compound; case; theory; remark; mean static electronic polarizability [Å³]
gaseous Mo(OH)3; name: trihydroxomolybdenum; ωB97M-V without VV10//ωB97X-D3(BJ); not checked against measurements; 8.04
gaseous TaHF4; name: tetrafluorohydridotantalum; ωB97M-V without VV10//ωB97X-D3(BJ); not checked against measurements; 6.16